When BaMo$_{2}$O$_{11}$Se$_{2}$ (Cmc2$_{1}$) is calculated with DFT-r2SCAN, the upper bound on the polarization switching barrier is 285 meV per atom, the polar well depth ΔE per atom (upper bound) is 180 meV per atom, the upper bound on the theoretical polarization switching field is 350 MV/cm and the energy difference ΔE (non-polar reference minus polar structure) is 180 meV per atom.

We ran r2SCAN+U on FePO$_{4}$F (C2/c) (at 300 kelvin) and found that its median speed of heat-carrying phonons along the highest-κ direction is 2.6 km s⁻¹ and its median phonon lifetime (heat-carrying modes, κ$_{max}$ direction) is 4.6 ps.

When ordered In$_{0.5}$Al$_{0.5}$Sb (P-4m2) is calculated with DFT-r2SCAN, the slope of E$_{g}$(T) at T = 300 K is -0.36 meV/K, the zero-point renormalization of the band gap is -39 meV, the band gap renormalization at 300 K is -121 meV, the ΔE$_{g}$ (0 K → 300 K) is -82 meV and the average electronic permittivity ε$_{el}$ is 12.00.

When MnCo$_{5}$Se$_{8}$ (F-43m) (at 300 kelvin) is calculated with DFT-r2SCAN, the ω at 50% κ$_{ph}$ accumulation (100 nm grains) is 69 cm-1 and the ω at 90% κ$_{ph}$ accumulation (100 nm grains) is 156 cm-1.